According to GGA-PBE, TiSrN2 in No. 187 has a mean atomic volume of 16.0 Å3/atom. According to rev-vdW-DF2, ordered Sn0.4Ge0.6Te in No. 12 (+0.5% (001) biaxial strain) has a theoretical energy band gap of 0.31 eV. At the r²SCAN level, CdCoCr4O8 in F-43m shows a total magnetic moment per atom of 0.64 μB per atom. According to SevenNet-l3i5 (machine-learned potential), L10 ZnPt ((001) in-plane biaxial strain of +1%, no out-of-plane cell relaxation) (remark: without LO-TO splitting) has a top zone-centre optical mode of 173 cm⁻¹. According to PET-OMat-S (machine-learned potential), SnPbCs4Se6 in No. 8 (+3% (001) biaxial strain) has a strain energy Es of 3.911 meV atom⁻¹ and an average in-plane stress (tensile positive) of 0.457 GPa. At the LDA level, Sn2CdMgO6 in No. 146 (under 2.5 GPa) shows an average electron effective mass of 0.22 m_0. According to vdW-DF, ordered Sn0.7Si0.3 in No. 44 has a mean atomic volume of 27.7 Å3/atom. At the GGA-PBEsol level, AgCuCo2Nb2 in No. 51 (strained +1.5% in shear between [100] and [010]) shows a total magnetic moment per atom of 0.17 μB per atom. According to HSE06@PBE, vaterite CaCO3 (Ama2 model) (under 2.5 GPa) has a theoretical smallest direct gap of 7.110 eV. According to revPBE, RuB4 in Pnnm has a N(E) within ~0.2 eV of EF of 0.238 states/eV per atom. According to GGA-PBE, Sr2HfTaO6 in P4/mmm has a mean atomic volume of 13.8 Å3/atom. According to GGA-PBEsol, PdRh in No. 166 has a N(E) within ~0.2 eV of EF of 1.714 states/eV per atom and an average Fermi velocity of 3.326 10⁵ m/s. According to PBE+D4, ZnMgAs2O7 in No. 12 (C2 chemical order, 67% hetero-pairs) (remark: doubtful: it includes the strain energy of another functional's geometry) has a formation energy from the elements of -1.62 eV atom⁻¹. According to r²SCAN+rVV10, Fe2CoNiB2 in Pma2 has a total magnetic moment per atom of 1.03 μB per atom. According to GGA-PBEsol, Cu3Co3Sb2 in No. 99 has a total magnetic moment per atom of 0.31 μB per atom. At the optB88-vdW level, Ti6ZrN7 in No. 12 shows a N(E) within ~0.4 eV of EF of 0.421 states/eV per atom.